Calculated properties

Calculations on the reaction ethanedithiol → C2H5S2* + H* (by S-H scission, opening one of the surface's Si-O bonds; ethanedithiol = 1,2-ethanedithiol) on OH-terminated amorphous SiO2 (4.1 OH nm⁻²) (1.45 nm² of surface per supercell) with rev-vdW-DF2//r2SCAN+rVV10 (remark: r2SCAN+rVV10 missed its lab check on barriers; one patch of a glass that a learned potential made; the slab has a lower form) yield an activation barrier (from the adsorbed state) of 1.46 eV and a transition-state energy (relative to the separated reactants) of 0.58 eV. Calculations on the reaction GeH2(g) + H* → GeH3* (insertion in a surface bond) at a surface Si atom that is rebonded to a step on H-covered Si(001)-2×1 with rebonded SB steps (4.73 nm² cell) with ωB97M-V//r2SCAN+rVV10 with a CCSD(T) cluster correction (remark: not checked against measurements) yield an activation barrier (from the adsorbed state) of 0.35 eV, a transition-state energy (relative to the separated reactants) of -0.52 eV and a reverse barrier of 1.58 eV.